Compound; Space group; System; Theory; Remark; Result; experimental value
6H-CdI2; P3m1; holes; r2SCAN + SOC; -; "Seebeck coefficient at 300 K (doping 1e+18 per cm³) 536 μV/K; Seebeck coefficient at 300 K (doping 1e+19 per cm³) 345 μV/K; Seebeck coefficient at 300 K (doping 1e+20 per cm³) 195 μV/K; Seebeck coefficient at 300 K (doping 1e+21 per cm³) 84 μV/K"; -
Tm₃B₅O₁₂; Pmna, orthorhombic; carbon-on-oxygen substitution, 4g (0.25, 0.34, 0.25); r2SCAN with HSE06 band edges; further charges may be stable; emission width at 300 K (electron capture at charge +1) 0.97 eV; -
RhPt; Pmmn, orthorhombic; -; r2SCAN; -; "field gradient's asymmetry (Rh) 0.52; field gradient Vzz (Pt) -1.60 ×10²¹ V/m²; field gradient's asymmetry (Pt) 0.58"; -
FeCoP; P6̄2m, hexagonal; -; r2SCAN + SOC; -; "magnetic anisotropy constant 0.025 MJ/m³; magnetic anisotropy energy 0.0051 meV per magnetic atom"; -
SrCoN; P4₂/mmc, tetragonal; -; r2SCAN + SOC; -; "magnetic anisotropy constant 1.11 MJ/m³; magnetic anisotropy energy 0.35 meV per magnetic atom"; -
Y₃Al₃Si; Imm2, orthorhombic; -; r2SCAN; -; "nearest neighbours (Al–Si) 2.42 Å; nearest neighbours (Al–Al) 2.53 Å; nearest neighbours (Y–Si) 3.02 Å; nearest neighbours (Y–Al) 3.06 Å"; -
SrYRh₆B₄; Pmmm, orthorhombic; -; r2SCAN; -; universal anisotropy index 0.02; -
CaCu5-type LaCo₅; -; -; r2SCAN; -; "magnetisation 1.04 T; spin polarisation at Fermi level -60 %"; saturation magnetisation 0.91 T (CaCu5 type, 298 K)